rev-vdW-DF2 predicts that Cu2CdSnSTe3 in Cm has a mean density of states in a window of roughly ±0.4 eV centred on EF of 0.137 states/eV per atom.